formula & space group & case & functional & remark & ⁷³Ge isotropic HF parameter a [MHz] & ⁷³Ge axial hyperfine parameter b (defined by A∥ = a + 2b) [MHz] \\
\hline
diamond-cubic Ge & Fd-3m & C on Ge's site next to S on Ge's site, at the measured lattice, charge +1, spin 1/2, about C3v symmetry, nucleus: Ge with 4 Ge at 2.44 to 2.46 Å, 3.52 Å from the atom with the most spin, mean of 3 alike & r²SCAN on HSE06 geometries & the isotropic part lacks core polarization & -14.0 & -2.37 \\